Calculated properties

RPBE ΔSCF on r2SCAN+rVV10 geometries predicts that a surface Pd atom (bonded to 9 Pd, and to O of the adsorbate; 0.1 Å above the adsorbate-free surface's top heavy atom) beside intact adsorbed MoO2Cl2 on clean Pd(111) surface (coverage 0.95 per nm²) (remark: its lab check passed, but had no case like this; at best metastable, as a reacted form is lower) has a Pd 3d5/2 BE (vs. E_F, one-point calibration to experiment) of 334.99 eV and an E_B(Pd 3d5/2) − E_B(substrate Pd 3d5/2) of -0.10 eV.